## Al substituting for Hf at the 180° domain wall on (010) in ferroelectric orthorhombic (Pca2_1) Hf0.5Zr0.5O2, tetragonal pattern maintained, polar layers aligned, layer-by-layer cation ordering along c, -1% biaxial strain orthogonal to the polar axis, defect charge q = -1, located at (0, 0, 0) of the non-polar parent cell, one defect per 53 Å² of wall
PBEsol on r²SCAN+rVV10 geometries results
remark: not checked against measurements; the wall slides freely from some places; the wall is held partway through a step, so it depends on the defects' spacing; uncorrected for its images' field, which can attract the wall
defect–domain-wall binding energy (positive = attractive): 0.354 eV

## α-aluminium oxide in R-3c, tellurium dopant on an oxygen site, net spin moment: 0 μB for charge 0, 1 μB for charge -1
DD-r²SCAN results
remark: one charge is never the lowest (negative U); such values missed their lab check
vertical absorption energy for exciting an electron from the defect at charge -1 to the conduction band: 3.85 eV
vertical emission energy for recombination of a valence band hole with the defect in charge state -1: 6.30 eV

## non-crystalline In2O3, reaction In-O + NH3 → In-NH2 + H-O of one molecule with one In-O bond, at one 2.15 Å bond picked for a low product, with the attacked In bonded to 6 O, and the leaving O to 4 In at angles of 95°, 103° and 124° to the bond, in the product
r²SCAN+rVV10 results
remark: a learned potential made the glass; other bonds change too
In–O distance (attacked atom to leaving atom): 2.90 angstrom
distance between the attacked In and the N of the molecule: 2.14 angstrom
N(molecule)–H(transferred) distance: 3.64 angstrom
distance d(O–H) between the leaving and transferred atoms: 1.02 angstrom

## aqueous-phase [Sc(C2H4NO2)2(H2O)3]+, capped octahedral, singlet, ligand bound by 2 amine N and 2 carboxyl O; ligand, in any protonation state: glycinate
ωB97M-V/SMD//B3LYP-D4 with no outer waters results
energy of the highest occupied molecular orbital: -10.252 eV
LUMO energy level (E_LUMO, potentially a diffuse state): 0.456 eV
implicit solvation energy: -482.1 kJ mol⁻¹
μ (center-of-mass origin): 23.41 D